Calculations on Si on Nb's site in B-Nb2O5 (C2/c) with DFT-HSE06 yield a distance between Si and its nearest neighbor O in the +3 charge state of 1.63 Å, a Si dopant offset from the lattice site at q = +3 of 1.64 Å, a distance between Si and its nearest neighbor O in the -1 charge state of 1.73 Å and a Si dopant offset from the lattice site at q = -1 of 0.20 Å.

Calculations on Si(O) in monoclinic hafnium oxide (P2_1/c) (Wyckoff 4e, neighbour shell 3 × Hf + 1 × O, d_avg = 2.19 Å) with DFT-r2SCAN yield a distance between Si and its nearest neighbor O in the +6 charge state of 1.67 Å, a Si dopant offset from the lattice site at q = +6 of 1.87 Å, a distance between Si and its nearest neighbor O in the +4 charge state of 1.67 Å, a Si dopant offset from the lattice site at q = +4 of 1.36 Å, a distance between Si and its nearest neighbor O in the +2 charge state of 1.73 Å and a Si dopant offset from the lattice site at q = +2 of 1.34 Å.

Calculations on Si(O) in cubic dysprosium oxide with DD-RSH-CAM (remark: this charge state isn't settled) yield a distance between Si and its nearest neighbor O in the +6 charge state of 1.60 Å, a Si dopant offset from the lattice site at q = +6 of 2.35 Å, a distance between Si and its nearest neighbor O in the +5 charge state of 1.61 Å, a Si dopant offset from the lattice site at q = +5 of 2.41 Å, a distance between Si and its nearest neighbor O in the +4 charge state of 1.65 Å and a Si dopant offset from the lattice site at q = +4 of 2.37 Å.

With DD-RSH-CAM, we obtain for Si(i) in wurtzite beryllium oxide (P6_3mc) a distance between Si and its nearest neighbor O in the +4 charge state of 1.73 Å, a distance between Si and its nearest neighbor O in the +2 charge state of 1.68 Å, a distance between Si and its nearest neighbor O in the 0 charge state of 1.59 Å, a distance between Si and its nearest neighbor O in the -1 charge state of 1.65 Å, a distance between Si and its nearest neighbor O in the -2 charge state of 1.67 Å and a distance between Si and its nearest neighbor Be in the -3 charge state of 2.00 Å.

With DD-RSH-CAM, we obtain for Si(Hf) in HZO (HfZrO4) (P-1) (ordered alloy) a distance between Si and its nearest neighbor O in the +4 charge state of 1.67 Å, a Si dopant offset from the lattice site at q = +4 of 0.60 Å, a distance between Si and its nearest neighbor O in the +2 charge state of 1.63 Å, a Si dopant offset from the lattice site at q = +2 of 0.65 Å, a distance between Si and its nearest neighbor O in the 0 charge state of 1.63 Å and a Si dopant offset from the lattice site at q = 0 of 0.57 Å.